Mo6Mg4Ag3O24 in P-1
functional: r2SCAN
ΔHf: -2.10 eV/atom

NdNaTe2 in R-3m
functional: r²SCAN+rVV10 shifted to the HSE06 gap
refractive index in the long-wavelength limit: 2.64
high-frequency dielectric constant ε∞: 6.96
real part of the complex refractive index at 589 nm: 3.02
birefringence Δn at long wavelengths: 0.169
birefringence at 589 nm: 0.310
photon energy at which the direct absorption coefficient reaches 1 μm⁻¹: 2.74 eV

Zn2Cu2La3Si4 in Immm
functional: r2SCAN
ε2^inter(0.5 eV): 32
ε2^inter(0.75 eV): 27
ε2^inter(1 eV): 22
ε2^inter(1.25 eV): 20
ε2^inter(1.5 eV): 19
ε2^inter(2 eV): 20

YbCoC2 in Amm2
functional: r2SCAN
shear modulus: 96.8 GPa
elastic modulus (E): 240 GPa
Poisson ratio: 0.24
ρ_calc: 9.09 g/cc
hydrostatic bulk modulus: 140 GPa
Ranganathan–Ostoja-Starzewski anisotropy index: 0.65

ZnHf3N2 in P63/mmc
functional: r2SCAN
ε′(633 nm): -3.8
imaginary permittivity ε″ at 633 nm: 16

C4H10N2S in P21/c
functional: r²SCAN+rVV10
electron occupation of the 3p subshell per sulfur atom: 4.5
centroid of the occupied S 3p PDOS (E_VBM = 0): -1.23 eV

C5H7BClNO2 in Pc
functional: r²SCAN+rVV10
K0: 17 GPa

Sn3PtMg4 in P4/mmm, Mössbauer signal from 119Sn nuclei
functional: r2SCAN
⟨δ⟩ relative to CaSnO3 or SnO2: 2.42 mm/s

Rh9CrW2 in P4/mmm
functional: r2SCAN
N_5d(EF) of W in states/(eV·W atom): 0.41
N_3d(EF) of Cr in states/(eV·Cr atom): 1.42
N_4d(EF) of Rh in states/(eV·Rh atom): 0.64

ZnIn2Sn in P4/mmm
functional: r2SCAN
mean atomic volume: 23.6 Å^3/atom

Mo2TbNa3O6 in C2/m
functional: r²SCAN+U shifted to the HSE06 gap
remark: 4f levels left out
photon energy at which the direct absorption coefficient reaches 1 μm⁻¹: 3.90 eV
computed onset energy in excess of the band gap Eg: 0.36 eV
photon energy at which the direct absorption coefficient reaches 10 μm⁻¹: 3.96 eV
direct absorption coefficient at 589 nm: 0.00 per μm
theoretical maximum power conversion efficiency of a 0.5 μm thick solar cell from direct absorption: 0.1 %

BiLaCaTe in R3m
functional: r²SCAN+rVV10 shifted to the HSE06 gap
computed onset energy in excess of the band gap Eg: 0.74 eV
photon energy at which the direct absorption coefficient reaches 10 μm⁻¹: 1.62 eV
direct absorption coefficient at 589 nm: 27 per μm
theoretical maximum power conversion efficiency of a 0.5 μm thick solar cell from direct absorption: 10.8 %

Zn3Co4Ti in I4/mmm
functional: r2SCAN
elastic stiffness C11: 282 GPa
elastic stiffness C12: 28.6 GPa
elastic stiffness C13: 107 GPa
elastic stiffness C33: 209 GPa
elastic stiffness C44: 118 GPa
elastic stiffness C66: 46.2 GPa

Pt2RhFe3 in P4/mmm
functional: r2SCAN
ΔHf: -0.28 eV/atom

Ti2MgCaO6 in C2/c
functional: r2SCAN
E_hull: 91 meV atom⁻¹
crystal binding energy relative to isolated atoms: 6.27 eV/atom
ρ_calc: 3.10 g/cc

CuF2 in Pbcn
functional: HSE06
computed band gap: 4.85 eV